{"compound": "CaNb6Sn6", "space_group": "P6/mmm", "method": "SCAN+rVV10", "D(E) averaged from about 0.4 eV below to about 0.4 eV above E_F [states/eV per atom]": 0.476}
{"compound": "Y2VPO8", "space_group": "I-4m2, tetragonal", "system": "N_P center, 1 in 4", "method": "r²SCAN", "substitution energy E_sub [eV]": 10.68}